According to r2SCAN meta-GGA, an O atom (bonded to 1 In, 1 Ga and 2 Zn; 3.41 Å from the defect) at interstitial H (charge +1; as a hydroxyl; nearest metals Zn at 2.4 Å, Ga at 2.5 Å, Zn at 2.7 Å, Zn at 3.3 Å and Zn at 3.3 Å) in InGaZnO4 in a low-density amorphous state at 4.75 g/cm³ (remark: such values missed their lab check; a learned potential made the glass; includes a lasting rearrangement of the glass) has a quadrupole coupling C_Q of ¹⁷O of -1.70 MHz and a field-gradient asymmetry η of 0.87.